Calculated properties

We ran r²SCAN+rVV10 on Ba2LaInSe4 (P2/m) and found that its effective mass of electrons along the crystallographic b axis is 0.35 m_e, its effective mass of electrons in the [101] direction is 0.36 m_e and its electron effective mass along an axis tilted 2 degrees from [10−1] is 3.4 m_e.
When PdMgLa2O6 (#14) is calculated with r2SCAN, the enthalpy of formation is -2.7 eV/atom.